Calculated properties

According to LAK on r2SCAN geometries, an In atom (bonded to 5 O at 2.08 to 2.21 Å) in amorphous In-Ga oxide (In:Ga = 1:1) (defect-free, quenched sample 3) (remark: such values missed their lab check, which had only other elements; a learned potential made the glass) has a ¹¹⁵In NQCC (C_Q) of -147 MHz.

According to HSE06 on r2SCAN geometries, an In atom (bonded to 5 O; 3.61 Å from the defect) at an O vacancy holding one H (charge +1; as H on metal; the missing O was bonded to 1 In and 3 Zn; nearest metals Zn at 1.8 Å, In at 2.1 Å, Zn at 2.4 Å, Zn at 2.4 Å and In at 3.6 Å) in non-crystalline In–Ga–Zn oxide with [In]:[Ga]:[Zn] = 5:1:6 (remark: such values missed their lab check, which had only other elements; a learned potential made the glass) has a ¹¹⁵In NQCC (C_Q) of -93 MHz.

According to HSE06 on r2SCAN geometries, an In atom (bonded to 5 O; 3.99 Å from the defect) at an O vacancy (charge +2; the missing O was bonded to 2 Ga and 1 Zn; nearest metals Zn at 2.3 Å, Ga at 2.5 Å, Ga at 2.7 Å, In at 3.3 Å and Ga at 3.8 Å) in low-density a-InGaZnO$_4$ model with ρ = 5.24 g·cm⁻³ (remark: such values missed their lab check, which had only other elements; a learned potential made the glass; includes a lasting rearrangement of the glass; the sign means little, as η is near 1) has a ¹¹⁵In NQCC (C_Q) of -281 MHz.

According to LAK on r2SCAN geometries, an In atom (bonded to 5 O; 3.19 Å from the defect) at interstitial H (charge -1; as a hydroxyl; nearest metals Ga at 2.4 Å, Zn at 2.7 Å, Ga at 2.9 Å, In at 3.1 Å and In at 3.2 Å) in non-crystalline In–Ga–Zn oxide with [In]:[Ga]:[Zn] = 1:3:2 (remark: such values missed their lab check, which had only other elements; a learned potential made the glass; metals trap two of the electrons, and in HSE06 such forms are almost never as stable as charge +1; includes a lasting rearrangement of the glass) has a ¹¹⁵In NQCC (C_Q) of -115 MHz.

According to LAK on r2SCAN geometries, an In atom (bonded to 5 O; 3.90 Å from the defect) at an O vacancy (charge +2; the missing O was bonded to 1 In and 2 Ga; nearest metals Ga at 2.1 Å, In at 2.3 Å, Ga at 2.8 Å, In at 3.4 Å and Ga at 3.4 Å) in a-InGaO (In:Ga = 3:1) (remark: such values missed their lab check, which had only other elements; a learned potential made the glass; includes a lasting rearrangement of the glass; the sign means little, as η is near 1) has a ¹¹⁵In NQCC (C_Q) of -163 MHz.

At the LAK on r2SCAN geometries level, an In atom (neighbours O at 2.02, 2.09, 2.14 and 2.21 Å; H at 1.81 Å; nearest metal Zn at 3.01 Å; 1.81 Å from the defect) at an O vacancy holding two H (charge +2; as one H on metal and a hydroxyl; the missing O was bonded to 4 In; nearest metals In at 2.0 Å, In at 2.2 Å, In at 2.3 Å, In at 2.5 Å and Ga at 3.5 Å) in non-crystalline In–Ga–Zn oxide with [In]:[Ga]:[Zn] = 3:1:2 (remark: such values missed their lab check, which had only other elements; a learned potential made the glass; includes a lasting rearrangement of the glass; the sign means little, as η is near 1) shows a ¹¹⁵In NQCC (C_Q) of -185 MHz and an EFG tensor asymmetry of 0.98.

At the DFT (r2SCAN) level, an In atom (bonded to 5 O at 2.05 to 2.28 Å) in a-InZnO (In:Zn = 2:1) (defect-free quenched configuration #1) (remark: such values missed their lab check, which had only other elements; a learned potential made the glass) shows a ¹¹⁵In NQCC (C_Q) of -224 MHz and an EFG tensor asymmetry of 0.18.

According to HSE06 on r2SCAN geometries, an In atom (bonded to 5 O at 2.05 to 2.21 Å) in amorphous In-Ga-Zn oxide (In:Ga:Zn = 2:1:1) (defect-free, quenched sample 3) (remark: such values missed their lab check, which had only other elements; a learned potential made the glass) has a ¹¹⁵In NQCC (C_Q) of 309 MHz.

At the LAK on r2SCAN geometries level, an In atom (bonded to 6 O at 2.13 to 2.26 Å) in non-crystalline In–Ga–Zn oxide with [In]:[Ga]:[Zn] = 10:1:1 (defect-free quenched configuration #1) (remark: such values missed their lab check, which had only other elements; a learned potential made the glass) shows a ¹¹⁵In NQCC (C_Q) of 138 MHz.

According to LAK on r2SCAN geometries, an In atom (bonded to 5 O; 2.98 Å from the defect) at an O vacancy holding one H (charge +1; as H on metal; the missing O was bonded to 1 Ga and 2 Zn; nearest metals Ga at 1.9 Å, Zn at 2.0 Å, Zn at 2.3 Å, In at 3.0 Å and Ga at 3.4 Å) in non-crystalline In–Ga–Zn oxide with [In]:[Ga]:[Zn] = 5:1:3 (remark: such values missed their lab check, which had only other elements; a learned potential made the glass) has a ¹¹⁵In NQCC (C_Q) of 268 MHz.

At the DFT (r2SCAN) level, an In atom (bonded to 5 O; 3.81 Å from the defect) at an O vacancy holding one H (charge -1; as H on metal; the missing O was bonded to 3 In and 1 Ga; nearest metals Ga at 2.0 Å, In at 2.3 Å, In at 2.3 Å, In at 2.8 Å and Zn at 3.5 Å) in non-crystalline In–Ga–Zn oxide with [In]:[Ga]:[Zn] = 3:2:1 (remark: such values missed their lab check, which had only other elements; a learned potential made the glass; it may ionize in a larger cell; metals trap two of the electrons, and in HSE06 such forms are almost never as stable as charge +1; includes a lasting rearrangement of the glass) shows a ¹¹⁵In NQCC (C_Q) of -225 MHz and an EFG tensor asymmetry of 0.54.

At the HSE06 on r2SCAN geometries level, an In atom (neighbours O at 2.12, 2.17, 2.20 and 2.33 Å; H at 1.73 Å; nearest metal Zn at 3.02 Å; 1.73 Å from the defect) at an O vacancy holding one H (charge -1; as H on metal; the missing O was bonded to 3 In; nearest metals In at 2.1 Å, In at 2.1 Å, In at 2.3 Å, In at 3.5 Å and Zn at 3.5 Å) in a-InZnO (In:Zn = 1:5) (remark: such values missed their lab check, which had only other elements; a learned potential made the glass; it may ionize in a larger cell; metals trap two of the electrons, and in HSE06 such forms are almost never as stable as charge +1) shows a ¹¹⁵In NQCC (C_Q) of -352 MHz and an EFG tensor asymmetry of 0.85.